{"formula": "a-GaZnO (Ga:Zn = 2:1)", "case": "Ga atom (bonded to 4 O; 3.98 Å from the defect) at interstitial H (charge -1; as a hydroxyl; nearest metals Ga at 2.4 Å, Zn at 2.5 Å, Zn at 2.7 Å, Ga at 3.2 Å and Ga at 3.2 Å)", "xc": "LAK on r2SCAN geometries", "remark": "such values missed their lab check; a learned potential made the glass; metals trap two of the electrons", "⁷¹Ga QCC (C_Q) [MHz]": -8.0}
{"formula": "low-density a-InGaZnO4 (ρ = 5.53 g/cm³)", "case": "Ga atom (bonded to 5 O; 2.34 Å from the defect) at interstitial H (charge +1; as a hydroxyl; nearest metals Ga at 2.3 Å, Zn at 2.4 Å, Zn at 2.5 Å, Zn at 2.5 Å and Ga at 2.9 Å)", "xc": "r2SCAN", "remark": "such values missed their lab check; a learned potential made the glass", "⁷¹Ga QCC (C_Q) [MHz]": 14.6, "EFG asymmetry parameter η": 0.28}
{"formula": "amorphous In-Ga-Zn oxide (In:Ga:Zn = 1:2:1)", "case": "Ga atom (bonded to 5 O; 3.86 Å from the defect) at an O vacancy with two H 2.2 and 4.7 Å away (charge +2; as one H on metal and a hydroxyl; the missing O was bonded to 2 In, 1 Ga and 1 Zn; the metals nearest to the vacant site are Zn at 2.0 Å, Ga at 2.1 Å, In at 2.5 Å, In at 2.9 Å and Ga at 3.2 Å)", "xc": "HSE06 on r2SCAN geometries", "remark": "such values missed their lab check; a learned potential made the glass", "⁷¹Ga QCC (C_Q) [MHz]": -12.6}
{"formula": "amorphous Ga-Zn oxide (Ga:Zn = 5:1)", "case": "Ga atom (bonded to 4 O; 3.30 Å from the defect) at interstitial H (charge -1; as H on metal; nearest metals Ga at 1.6 Å, Ga at 2.3 Å, Ga at 2.8 Å, Ga at 2.9 Å and Zn at 3.0 Å)", "xc": "LAK on r2SCAN geometries", "remark": "such values missed their lab check; a learned potential made the glass; usually not the lowest form at this charge", "⁷¹Ga QCC (C_Q) [MHz]": -14.2}